{"compound": "RbSbF6", "space_group": "R-3", "method": "PBEsol", "mean atomic volume [A^3/atom]": 17}